compound & space group & system & functional & remark & result \\
\hline
amorphous InGaZnO4 with 6.9 OH/nm² & - & reaction O-H* + Hf(NMe2)4 → O-Hf(NMe2)3* + HNMe2 (first ligand exchange), 1.16 nm² surface cell & HSE06-D3(BJ)//r2SCAN+rVV10 & r2SCAN+rVV10 missed its lab check on barriers; a barrierless path may exist; a higher saddle may lie on the way; a lower path may exist; one patch of a glass that a learned potential made; the path ends above the lowest product, and the step's own rise may be far lower & overall barrier height, largest energy difference between any state and a later, higher one, counting desorption 0.86 eV \\
Ga2O3 in the amorphous phase & - & O atom (bonded to 3 Ga; 3.53 Å from the defect) (the lower in coupling of 2 such) at interstitial H (charge -1; as a hydroxyl; nearest metals Ga at 2.4 Å, Ga at 2.4 Å, Ga at 2.5 Å, Ga at 3.0 Å and Ga at 3.2 Å) & HSE06 on r2SCAN geometries & such values missed their lab check; a learned potential made the glass; metals trap two of the electrons & oxygen-17 quadrupolar coupling C_Q 5.60 MHz \\
cyclo[CH2CHCHCH2CHCHCHCH](ads) → cyclo[CCH2CHCHCHCHCH2CH](ads) + H(ads) over Al/Cu-terminated θ-CuAl2(101) & - & - & harmonic transition-state theory on RPBE//rev-vdW-DF2 & - & log10 of the reaction probability per incident gas molecule at 300 °C -18.9 \\
amorphous In-Ga-Zn oxide (In:Ga:Zn = 3:1:1) & - & O atom (bonded to 2 In and 1 Ga; 3.14 Å from the defect) at an O vacancy (charge 0; the missing O was bonded to 3 In; nearest metals In at 1.7 Å, In at 1.9 Å, In at 2.0 Å, In at 3.6 Å and Zn at 3.7 Å) & HSE06 on r2SCAN geometries & such values missed their lab check; a learned potential made the glass & oxygen-17 quadrupolar coupling C_Q 4.88 MHz \\
CuCl(110) & - & reaction Cu* + Cl* + HNMe2(g) → Cu vacancy + Cu(NMe2)(g) + HCl(g) at a top Cu atom (originally bonded to 3 Cl), 1.60 nm² surface cell & RPBE//r2SCAN+rVV10 & r2SCAN+rVV10 missed its lab check on which materials etch; the whole slab distorted, so it may not be the real surface & total reaction energy per atom removed 2.96 eV \\
non-crystalline Ga-Zn oxide of metal composition Ga:Zn = 5:1 & - & Ga atom (neighbours O at 1.82, 1.84 and 1.85 Å; H at 1.62 Å; nearest metal Ga at 3.11 Å; 1.62 Å from the defect) at an O vacancy holding one H (charge -1; as H on metal; the missing O was bonded to 3 Ga; nearest metals Ga at 1.8 Å, Ga at 1.8 Å, Ga at 2.5 Å, Ga at 3.4 Å and Ga at 3.7 Å) & HSE06 ΔSCF on r2SCAN geometries & not checked against measurements; a learned potential made the glass; metals trap two of the electrons; without the cell's charged background, about 0.2 eV higher per unit of positive charge & gallium 2p core-level binding energy minus its mean value in the film without defects -0.04 eV \\
O-deficient site (V_O) with added N close to the a-HfO2/a-SiO2 interface & - & 5.5 Å from interface 1 on the amorphous HfO2 side & hybrid DFT (HSE06) & one site in one model; a metastable level; this method missed its lab check & Et − Ev (+1/0), a-HfO2 1.95 eV \\
interstitial O near the interface of amorphous ZrO2 on amorphous SiO2 & - & 0.4 Å into the amorphous ZrO2 from interface 1, bonded to 1 O + 1 Zr at charge +2, bonded to 1 Si + 1 Zr at charge -2, Fermi level at the VBM of amorphous ZrO2, against O2 molecules & DFT (r2SCAN) & one site in one model; includes a wider rearrangement of the stack; not converged with the cell's size; not checked against measurements & formation energy (q = +2) 0.66 eV; formation energy (q = +1) 0.48 eV; formation energy (q = 0) 1.09 eV; formation energy (q = -1) 1.79 eV; formation energy (q = -2) 2.25 eV \\
iPr-dad adsorbed on Al-terminated NiAl(100) & - & iPr-dad: 1,4-diisopropyl-1,4-diazabutadiene & rev-vdW-DF2 & - & ΔZPE_ads -0.02 eV; net atoms-in-molecules (AIM) charge of the adsorbate -3.06 e; work function change upon adsorption at one adsorbate per 1.49 nm² -0.60 eV; maximum harmonic vibrational wavenumber of the adsorbate 3009 1/cm \\
the reaction CH3CH2CH* → CH3CH2C* + H* on Al/Cu-terminated η2-CuAl(001) (axes b < c < a) & - & - & harmonic transition-state theory on rev-vdW-DF2 & this method missed its lab check on barriers & log10 of the rate constant of the forward reaction in s⁻¹ at 200 °C -2.9; log10 of the rate constant of the forward reaction in s⁻¹ at 300 °C -0.1; log10 of the rate constant of the forward reaction in s⁻¹ at 400 °C 2.0; common logarithm of the rate constant of the back reaction in s⁻¹ per site, at 300 °C and unit coverages 3.7 \\
the gas-phase oxidative addition Pt(CH2CHCH2)2 + GeH4 → PtH(CH2CHCH2)2(GeH3) & - & - & ωB97M-V//ωB97X-D3(BJ) & this method missed its lab check on transition metals' reaction enthalpies & enthalpy of reaction at 298 K -11.0 kJ/mol; ΔG_rxn (100 °C, 1 bar) 37.8 kJ/mol; ΔG_rxn (200 °C, 1 bar) 51.4 kJ/mol; ΔG_rxn (300 °C, 1 bar) 64.8 kJ/mol; ΔG_rxn (400 °C, 1 bar) 78.2 kJ/mol \\
clean Ru(0001) surface & - & band of the rock of CH2 bonded to O and Ru (mixed with the twist of CH2 bonded to O and Ru; one mode per cell) at the reacting site after the step OMe* → H2C=O* + H* (earlier: OMe is adsorbed alone), cell area 1.0 nm² & rev-vdW-DF2 & such values missed their lab check in r2SCAN+rVV10; the product may have lower forms & harmonic vibrational wavenumber ν̃ 623 1/cm \\
AlNi3 & No. 221 & randomly distributed Ni vacancies, 4% of Ni sites or 2.9 defects per 100 total sites, initial magnetic moments parallel & DFT (PBEsol) & any ferromagnetism of this host is weak, and may not be real & Fermi-level DOS per atom 0.97 states/(eV atom) \\
Al2Sc & Fd-3m & free-standing 0.95 nm diameter [110] nanowire, 21 atoms per repeat, as Al14Sc7 & RPBE on rescaled r2SCAN geometries & not checked against measurements & excess energy with respect to bulk at 0 K 0.634 eV per atom; energy relative to bulk, normalised to the nominal surface area (T = 0 K) 1.31 J/m^2 \\
Ge vacancy near the GeO2/Ge(001) interface & - & at a depth of 5.1 Å in the Ge from interface 1, site bound to 4 Ge, Fermi energy at the Ge valence band edge, Ge as reference state & DFT (r2SCAN) & one site in one model; not converged with the cell's size; not checked against measurements & formation energy (q = 0) 2.62 eV; formation energy (q = -1) 2.57 eV; formation energy (q = -2) 2.64 eV; formation energy (q = -3) 3.23 eV \\
SnO2 glass & - & reaction Sn-O + CH3OH → Sn-OCH3 + H-O of one molecule with one Sn-O bond, breaking one 1.92 Å bond, chosen for its low saddle-point energy, between an attacked Sn with 6 O ligands and a leaving O linking 2 Sn at an angle of 140° & PBE0-D3(BJ) on r2SCAN+rVV10 geometries & barely checked against measurements; a learned potential made the glass; other bonds change too; probably about 0.2 eV too low, to judge by coupled cluster on molecules; the search is unsure in glasses with a metal; includes the molecule's move from another atom, where it may react more easily; the attacked bond doesn't fully break & ΔE‡ relative to the molecule's lowest minimum beside the bond 0.77 eV \\
non-crystalline In-Ga oxide of metal composition In:Ga = 2:1 & - & Ga atom (with a share of the trapped electrons; neighbours O at 1.91, 1.94 and 1.95 Å; nearest metal In at 2.72 Å; 3.99 Å from the defect) at an O vacancy holding one H (charge -1; as H on metal; the missing O was bonded to 2 In and 1 Ga; nearest metals Ga at 1.9 Å, In at 2.1 Å, In at 2.3 Å, In at 3.2 Å and Ga at 3.3 Å) & DFT (r2SCAN) & such values missed their lab check; a learned potential made the glass; metals trap two of the electrons, and in HSE06 such forms are almost never as stable as charge +1 & ⁷¹Ga quadrupole coupling constant (C_Q) -19.3 MHz; EFG asymmetry parameter η 0.83 \\
ZB GaAs & - & Se_As–V_Ga pair, ground-state configuration in each charge state & hybrid DFT (HSE06) & - & formation energy change ΔE_form at the VBM for defect charge -1 and a -1.5% hydrostatic change in cell volume -86 meV; formation energy change ΔE_form at the VBM for defect charge -1 and a +1.5% hydrostatic change in cell volume 65 meV; E_f(ε) − E_f(0) for charge state q = -1 with EF at the VBM, biaxial strain ε = +2% in the (001) plane, most favorable orientation -99 meV; strain-induced shift in formation energy for the lowest-energy defect orientation, uniaxial stress along [110], -1% strain, q = -1, EF = E_VBM -130 meV; strain-induced shift in formation energy for the lowest-energy defect orientation, uniaxial stress along [110], +1% strain, q = -1, EF = E_VBM -28 meV \\
SiH4 adsorbed on Ru/Si-terminated CsCl-type RuSi(110) precovered with 3.1 PF3 per nm² & - & 0.97 nm² cell & optB88-vdW//rev-vdW-DF2 & the same calculation in rev-vdW-DF2 missed its lab check on clean surfaces & adsorption energy, with more negative values meaning stronger binding -1.11 eV \\
Al2SiO5/GaN(0001) interface & - & Ga dangling bond (backed by three N) with Si in place of the Ga (charge 0; 0.7 Å into the GaN from the interface at the Ga face (0001) of GaN; nearest its centre are Si at 0.0 Å, N at 1.9 Å and N at 1.9 Å) in a stack & PBEsol on HSE06 geometries & atoms' shifts narrowly missed their lab check; one small model of the interface & initial-state Ga 2p core-level shift (CLS) in binding energy due to the defect for a single atom at 3.3 Å from its centre (lower in value of 2 inequivalent sites there) 0.00 eV; average initial-state Ga 2p BE shift due to the defect for the 3 atoms in the higher-valued of 2 groups 3.3 Å from its center 0.11 eV; defect-induced initial-state N 1s core-level shift for one atom 3.4 Å from the defect center -0.06 eV; defect-induced initial-state O 1s core-level shift for one atom 3.6 Å from the defect center 0.02 eV; defect-induced initial-state O 1s core-level shift for one atom 3.7 Å from the defect center 0.00 eV \\
Si2CN4 & Aea2 & W on Si's site & r2SCAN with HSE06 band edges & - & zero-phonon line for electron capture in charge state +1 3.03 eV; Franck–Condon relaxation energy on electron trapping by the +1 charge state 0.69 eV; mean phonon energy ħω for electron capture at q = +1 119 meV; classical energy barrier to non-radiative electron capture by the defect in charge state +1 1.98 eV; luminescence band width at 300 K for capture of an electron by the defect with charge +1 0.68 eV \\
AlAs (space group F-43m) doped with 6.8×10²⁰ cm⁻³ Mg occupying 3.12% of the Al sublattice & - & non-SOC calculation, ordered array of neutral impurities, host at its undoped r2SCAN lattice constants & LAK on r2SCAN geometries & the same calculation in HSE06 missed its lab check & plasma effective mass of holes (undoped host, rigid bands, same carrier density) 0.568 m₀; unscreened ħω_p (undoped host, rigid bands, same hole concentration) 1.29 eV \\
gas-phase exchange reaction of (TMEDA)CoCl2 with SiH(CH3)3 yielding (TMEDA)CoHCl and SiCl(CH3)3 & - & tmeda: tetramethylethylenediamine & ωB97M-V//ωB97X-D3(BJ) & not checked against measurements & enthalpy of reaction at 298 K 64.9 kJ/mol; ΔG_rxn (100 °C, 1 bar) 60.9 kJ/mol; ΔG_rxn (200 °C, 1 bar) 59.3 kJ/mol; ΔG_rxn (300 °C, 1 bar) 57.6 kJ/mol; ΔG_rxn (400 °C, 1 bar) 55.7 kJ/mol \\
the aqueous cleavage of the Ge-O bond of Ge(OGeH3)2(OH)-OGeH3 (a cluster model of GeO2) by HF & - & 3 further explicit waters, etchant at 1 mol/L, associative path & LC-ωPBE-D3(BJ)/SMD//B3LYP-D4 & this method missed its lab check & Gibbs free energy of TS3 (Ge-O bond cleavage) relative to the separated reactants at 25 °C 34.0 kJ/mol; ΔG of the product complex vs. separated reactants (25 °C) 25.6 kJ/mol \\
rutile TiO2 with 4 interstitial H and 1 Ti vacancy in 16 formula units & - & stress-free P1 phase, most stable arrangement tested, ideal rutile frame with a ≤ b, single-domain state at fixed strain and 0 K & DFT (PBEsol) & the same calculation in r2SCAN+rVV10 missed its lab check; the rutile cell can't hold a distortion that may lower it; a very soft mode makes the permittivity uncertain along one axis; functionals disagree over twofold along one direction; the cell is polar, so this may be a frozen ferroelectric's response; undoped rutile TiO2 comes out much too soft & minimum eigenvalue of the total (electronic + ionic) dielectric tensor 169; principal static dielectric constant ε2 (ε1 ≤ ε2 ≤ ε3) 218; largest eigenvalue of the static dielectric tensor 550 \\
Ti5Si3 & P63/mcm & F trapped at a vacancy of Si & r2SCAN+rVV10 on rescaled r2SCAN geometries & not checked against measurements & log10 of the vacancy concentration per host atom required to trap 50% of the F at 100 °C -3.0; log10 of the vacancy concentration per host atom required to trap 50% of the F at 400 °C -2.2; log10 of the vacancy concentration per host atom required to trap 50% of the F at 800 °C -1.8 \\
thermal ALD of HfN on Hf/N-terminated HfN(100) from HfF4, then N2H4 & - & doses: 10 Pa for 2 s then 100 Pa for 10 s, with 5 s purges & a mean-field microkinetic model on r2SCAN+rVV10//rev-vdW-DF2 (worse than guessing on published processes) & this model missed its lab check; the model lacks some of a nitride's states, so a lack of growth may be false; saturation is unsure, as dense layers rebuild the surface; no growth of HfN; that may be false, as this functional puts deposition too far uphill & net Hf deposition per ALD cycle at 400 °C 0.00 atoms/nm²; net N deposition per ALD cycle at 400 °C 0.00 atoms/nm² \\
hydroxylated m-HfO2(001) slab with 7.6 bridge-bonded OH per nm² of surface & - & surface O atom (bonded to 2 Hf, and to Hf of the adsorbate; 0.1 Å below the adsorbate-free surface's top heavy atom; O-Hf 2.05 to 2.15 Å, O-adsorbate Hf 2.03 Å; one of 2 alike) beside the adsorbed product of the step O-H* + O-Hf(NMe2)3* → (O)2Hf(NMe2)2* + HNMe2 (earlier: Hf(NMe2)4 binds at O-H and loses NMe2 as HNMe2), surface concentration Γ = 0.95 nm⁻² & PBEsol ΔSCF on r2SCAN+rVV10 geometries & its lab check passed, but had no case like this; the product may have lower forms & O 1s BE (vs. E_vac of the adsorbate-free surface, one-point calibration to experiment) 535.18 eV; ΔBE(O 1s) vs. the substrate peak -0.23 eV \\
clean AlN(10-10) surface & - & reaction SiH2Cl2(g) → SiH2Cl* + Cl* (dissociative adsorption; SiH2Cl goes to the N atom and Cl to the Al atom) at two bonded surface atoms (bare Al and bare N), 1.23 nm² supercell & r2SCAN+rVV10 & the path is probably at a poor site & ZPVE correction to the reaction energy from separated reactants to the product 0.05 eV \\
sellaite (MgF2) & - & Se_F & hybrid DFT (HSE06) & a further charge may be stable; the carriers may be the host's own; a charge may not be stable; not checked against measurements & highest thermodynamically stable charge state 5 e \\
amorphous phase of In-Ga-Zn-O with 3:2:1 cation stoichiometry & - & In atom (bonded to 6 O; 3.39 Å from the defect) at an O vacancy (charge +2; the missing O was bonded to 1 In and 2 Ga; nearest metals In at 2.3 Å, Ga at 2.3 Å, Ga at 2.4 Å, In at 2.9 Å and In at 3.4 Å) & DFT (r2SCAN) & such values missed their lab check, which had only other elements; a learned potential made the glass; includes a lasting rearrangement of the glass & ¹¹⁵In nuclear quadrupole coupling constant (C_Q) -81 MHz; EFG asymmetry parameter η 0.38 \\
silicon (001)-2x1 passivated with hydrogen except at the sites involved & - & reaction Ga(CH3)2* + H* → GaCH3* + CH4(g) (elimination from an adsorbed fragment; the group's CH3 leaves with the other site's H, and its Ga atom bonds to that site) at neighbouring atoms of two dimers in one row (Si-Ga(CH3)2 and Si-H), 2.36 nm² supercell & HSE06-D3(BJ)//r2SCAN+rVV10 & not checked against measurements & reaction barrier 1.91 eV; reverse barrier from the adsorbed products 1.62 eV \\